Compound	Space group	Functional	Electric field gradient V_zz at Zn [×10²¹ V/m²]	(V_xx − V_yy)/V_zz at the Zn site	Zn quadrupolar coupling constant C_Q (absolute value) [MHz]	Highest pure quadrupole resonance frequency of zinc [MHz]	Electric field gradient V_zz at Sn [×10²¹ V/m²]	(V_xx − V_yy)/V_zz at the Sn site
SnZn2Rh3	P-3m1	DFT-r2SCAN	0.20	0.00	0.585	0.176	0.80	0.00